Calculations on the reaction MoO2(acac)2* → MoO2(CH3C(O)CC(CH3)O)(acac)* + H* on Mo(110) precovered with 4.6 H per nm² (1.75 nm² cell, acac: acetylacetonate) with optB88-vdW//rev-vdW-DF2 (remark: the same calculation in rev-vdW-DF2 missed its lab check on clean surfaces' barriers; an adsorbed state may be short-lived) yield a reaction barrier measured from the adsorbed reactant of 0.80 eV.
Calculations on the reaction SiH(CH3)3* → Si(CH3)3* + H* on Ir(111) precovered with 2.5 Me-amd per nm² (1.61 nm² cell, Me-amd: N,N'-dimethylacetamidinate) with optB88-vdW//rev-vdW-DF2 (remark: the same calculation in rev-vdW-DF2 missed its lab check on clean surfaces' barriers; the path may rise further; only an estimate, as no saddle converged) yield a reaction barrier measured from the adsorbed reactant of 0.06 eV and an ETS relative to the gas-phase reactant of -0.73 eV.
Calculations on the reaction CH4* → CH3* + H* on Ru(10-15) precovered with 7.4 CH3 per nm² (supercell area of 1.35 nm²) with optB88-vdW//rev-vdW-DF2 (remark: the same calculation in rev-vdW-DF2 missed its lab check on clean surfaces' barriers) yield a reaction barrier measured from the adsorbed reactant of 1.07 eV, an activation barrier for the back reaction starting from separately adsorbed products of 0.45 eV, an ETS relative to the gas-phase reactant of 0.83 eV and a difference in gas-referenced transition-state energy between the covered and clean surfaces (covered − clean) of 0.56 eV.
With RPBE//rev-vdW-DF2, we obtain for the reaction RhO(chd)* → Rh(chd)* + O* on Rh(100) (chd: 1,3-cyclohexadiene) a reaction barrier measured from the adsorbed reactant of 0.22 eV.